First-principles data

crystal	symmetry	case	functional	result
Li3SbTe3S	R3m	-	DFT (PBE)	formation enthalpy -0.54 eV atom⁻¹
BN	-	2D form	HSE06@PBE	calculated smallest valence-to-conduction band gap at the same k-point 6.133 eV